First-principles data

With HSE06, we obtain for the (110) Al₂GeTe surface (No. 122) (14.8 Å thick layer) a mean nearest-neighbour (NN) spacing of 2.515 Å, a slab thickness between the outermost nuclei of 13.54 Å and a minimum nearest-neighbour distance of 2.437 Å. Calculations on the (110) Ca₂Hf₃O₈ surface (No. 12) (10.9 Å thick layer) with GGA-PBEsol yield a VBM depth below vacuum of 6.0 eV. With r²SCAN, we obtain for the V_{Bi}⁰ defect in Pd₃AuBi₂Sb₆ (No. 148) (48-atom host supercell) an average outward displacement of the defect's nearest neighbors of -0.209 Å and a maximum host-atom displacement of 0.833 Å. With HSE06+D3, we obtain for a sheet of InGaSSe (P3m1) (2 layers) a cleaving energy of 0.2 J m⁻². With r²SCAN, we obtain for the (100) Ti₂Ir surface (No. 139) (7.6 Å thick layer) a workfunction of 3.8 eV. Calculations on the (110) chalcopyrite In₀.₅Ga₀.₅Sb surface (6.7 Å thick layer) with HSE06 yield a mean nearest-neighbour (NN) spacing of 2.692 Å, a slab thickness between the outermost nuclei of 5.183 Å and a minimum nearest-neighbour distance of 2.630 Å. Calculations on the As_{Se} defect in Cu₃NbS₃Se (No. 160) (1 out of 4) with GGA-PBEsol yield a substitution energy of 1.7 eV. With r²SCAN, we obtain for the V_{Pd}⁰ defect (site 1 of 3) in FePd₃ (No. 139) (32-site supercell, μ_Pd at the Pd-rich limit) a formation energy E_f of 1.5 eV.